Formula  Symmetry  System  Theory  Remark  Result
BiMgSbSr2  Cmc2_1, No. 36  O-for-Bi substitution  r2SCAN+rVV10 with HSE06 band edges  -  number of unpaired electrons in the +1 charge state 0.00; number of unpaired electrons in the 0 charge state 1; number of unpaired electrons in the -1 charge state 0.00
MgO  Fm-3m  interstitial Pd  r2SCAN with HSE06 band edges  -  number of unpaired electrons in the +3 charge state 1; number of unpaired electrons in the +2 charge state 0.00; number of unpaired electrons in the +1 charge state 1; number of unpaired electrons in the 0 charge state 0.00
Ca3Ti2O7  Cmc21  Nb on Ti's site  r2SCAN with HSE06 band edges  further charges may be stable  number of unpaired electrons in the +1 charge state 0.00; number of unpaired electrons in the 0 charge state 1
orthoenstatite-type GeMgO3  -  Cl-for-O substitution, direct coordinates 0.03 0.69 0.49, Wyckoff symbol 8c  r2SCAN with HSE06 band edges  -  number of unpaired electrons in the +1 charge state 0.00; number of unpaired electrons in the 0 charge state 1; number of unpaired electrons in the -1 charge state 0.00